clean Mo(110), band of the antisymmetric C-H stretch of CH3 bonded to three Mo (the higher in wavenumber of 2 such; one mode per cell) at the reacting site before the step Me* + H* → CH4 (earlier: CH4 dissociates at a bond to H), slab model with a cell area of 1.1 nm²; r2SCAN+rVV10 (remark: such values missed their lab check in r2SCAN+rVV10); harmonic wavenumber 2879 cm-1; anharmonic wavenumber (Morse estimate) 2729 cm-1; harmonic wavenumber with D in place of H 2120 cm-1
O vacancy near the interface of Hf₀.₅Zr₀.₅O₂/SiO₂ on Si(001), 2.7 Å into the amorphous SiO2 from interface 2, the first interface of SiO2 with Hf0.5Zr0.5O2, at a site bonded to 2 Si; DFT-r2SCAN (remark: one site in one model; one charge is only metastable; not converged with the cell's size; the same calculation in HSE06 missed its lab check); transition level above valence band of Si (+2/0) -0.25 eV
C interface diffusion at the Rh(111) ∥ TaN(0001) CSL interface (WC-type TaN, N termination), near-coincidence 16:13 cell, rotated through 13.9°, TaN layer under 1.5% and 1.5% in-plane strain; DFT-PBEsol (remark: the same calculation in r2SCAN missed its lab check; an idealized interface); energy of the substitutional C above the most stable state of C there 0.08 eV; energy of the interstitial C above the most stable state of C there 0.00 eV
Sn_6/ML-WS₂ (ML = monolayer), lowest-energy structure found, unreacted with the surface; rev-vdW-DF2 (remark: the same calculation in r2SCAN+rVV10 missed its lab check); binding energy per atom against isolated adatoms (positive if bound) 1.73 eV; energy to detach one atom as an isolated adatom 2.41 eV; energy to split into adsorbed clusters of 4 and 2 atoms 2.73 eV; energy to split into adsorbed clusters of 3 and 3 atoms 3.23 eV
amorphous Ga2O3, Ga atom (bonded to 4 O; 3.31 Å from the defect) at an O vacancy with one H 3.0 Å away (charge -1; as H on metal; the missing O was bonded to 3 Ga; the metals nearest to the vacant site are Ga at 1.0 Å, Ga at 1.8 Å, Ga at 2.5 Å, Ga at 3.0 Å and Ga at 3.2 Å); DFT-r2SCAN (remark: such values missed their lab check; a learned potential made the glass; metals trap two of the electrons; includes a lasting rearrangement of the glass); quadrupole coupling C_Q of ⁷¹Ga 11.6 MHz; field-gradient asymmetry η 0.18
gaseous Ti(NMe2)3, name: tris(dimethylamido)titanium; G0W0@ωB97X-D3(BJ)//ωB97X-D3(BJ) (remark: not checked against measurements); binding energy of occupied level 7 (counted from the highest, with levels of like energy grouped) 12.9 eV; binding energy of occupied level 8 (counted from the highest, with levels of like energy grouped) 13.6 eV; binding energy of occupied level 9 (counted from the highest, with levels of like energy grouped) 14.8 eV; binding energy of occupied level 10 (counted from the highest, with levels of like energy grouped) 15.2 eV; binding energy of occupied level 11 (counted from the highest, with levels of like energy grouped) 15.9 eV; binding energy of occupied level 12 (counted from the highest, with levels of like energy grouped) 19.6 eV
bare, unpassivated (001) surface of the monoclinic polymorph of HfO₂, Cl atom (bonded to Al, and to 2 Hf of the surface; Cl-Al 2.39 Å, Cl-surface Hf 2.53 to 2.80 Å) of intact adsorbed AlCl3, adsorption density 0.95 nm⁻²; r2SCAN on r2SCAN+rVV10 geometries (remark: the surface is metastable, as it has a lower form; at best metastable, as a reacted form is lower); Bader charge of Cl (ground state) -0.72 e; Bader charge of Cl (with the core hole, counting its charge) -0.02 e; adsorbate's gain of Bader electrons with the core hole (which overstates the charge transfer) 0.25
first transition state of the OH⁻ (with N(CH₃)₄⁺) cleavage of the Ge-Si bond in Ge(OH)₃-SiH₃, a cluster model of SiGe, in water, 3 further explicit waters, etchant at 1 mol/L, its parts already together, associative path; at this point: Ge-O forms; ωB97M-V/SMD//B3LYP-D4; Ge-Si Wiberg bond order (bond to the leaving group) 0.90; intrinsic atomic orbital charge on the central Ge 1.31 e; intrinsic atomic orbital charge on the leaving Si 0.39 e; Ge-O Wiberg bond order (forming bond) 0.16